Calculated properties

rVV10 gives a 2D form of Ti2Mo3S10 (#8) (1 layer thick) a cleavage energy of 0.48 J/m². r2SCAN+D3(BJ) gives a sheet of NbS2Br2 (C2/m) (1 layer) a cleavage energy of 0.25 J/m². HSE06+D3 gives a 2D form of LiZnCl3 (#12) (thickness of 2 layers) a cleavage energy of 0.17 J/m². r2SCAN+D3(BJ) gives a sheet of Bi2Te3 (Pnma) (1 layer) a cleavage energy of 0.31 J/m². rVV10 predicts that a 2D form of TiMoSe4 (#12) (1 layer thick) has a cleavage energy of 0.46 J/m². r2SCAN+D3(BJ) gives a 2D form of Zr3S5Te (#157) (thickness of 2 layers) a cleavage energy of 0.32 J/m². r2SCAN+D3(BJ) predicts that a 2D form of ordered Hf0.5Zr0.5S1.75Se0.25 (#8) (thickness of 2 layers) has a cleavage energy of 0.35 J/m². HSE06+D3 predicts that a 2D form of CBiO3 (#166) (1 layer thick) has a cleavage energy of 0.26 J/m².